Formula	Symmetry	System	Functional	Remark	Result
BiY6Mg5	Immm, No. 71	neutral magnesium-site vacancy (site 2 of 3), supercell of 24 atoms	PBEsol	-	density of states within about 0.4 eV of the Fermi level 0.968 states/eV per atom
MoZrS2Te2	P3m1, No. 156	indium-for-molybdenum substitution, 1 of 4 replaced	SCAN+rVV10	-	density of states within about 0.4 eV of the Fermi level 0.507 states/eV per atom
4Hb-tantalum diselenide	-	-	LDA	-	density of states within about 0.4 eV of the Fermi level 0.572 states/eV per atom
AgTeCl3F3	Fmm2	-	r²SCAN	-	density of states within about 0.4 eV of the Fermi level 0.169 states/eV per atom
Mo2W3Ta2	C2/m, No. 12	hafnium-for-tantalum substitution, 1 of 8 replaced	HSE06	-	density of states within about 0.4 eV of the Fermi level 0.472 states/eV per atom
NiPt2Te6	P-31m, No. 162	-	HSEsol	-	density of states within about 0.4 eV of the Fermi level 0.309 states/eV per atom
Mo3TiC2N2	P-6m2, No. 187	-	r²SCAN	-	density of states within about 0.4 eV of the Fermi level 0.505 states/eV per atom
SnAl2Sr2BaO9	P-3m1, No. 164	-	LDA	-	density of states within about 0.4 eV of the Fermi level 0.646 states/eV per atom
WTaN	P4/nmm, No. 129	-	r²SCAN	-	density of states within about 0.4 eV of the Fermi level 0.263 states/eV per atom; shear modulus (Hill average) 192.3 GPa; Young's modulus (Hill average) 484.9 GPa; elastic constant C11 622.7 GPa; elastic constant C12 222.8 GPa; elastic constant C13 201.8 GPa
LaNi3Cu2	P6/mmm	neutral Cu vacancy, 36-atom cell	WC	-	density of states within about 0.4 eV of the Fermi level 0.724 states/eV per atom
V3Ti7Si6	P-62m, No. 189	niobium-for-vanadium substitution, 1 of 6 replaced	r²SCAN	-	density of states within about 0.4 eV of the Fermi level 0.652 states/eV per atom; spin polarisation near the Fermi level 9.91 %; largest spin moment on one atom 1.310 μB
awaruite (FeNi3)	-	tantalum-for-iron substitution, 1 of 8 replaced	HSE06	doubtful: the cells may be in different spin or electronic states, so their differences needn't come from the stated change	density of states within about 0.4 eV of the Fermi level 0.200 states/eV per atom; spin polarisation near the Fermi level -2.19 %; net spin moment of the cell 37.95 μB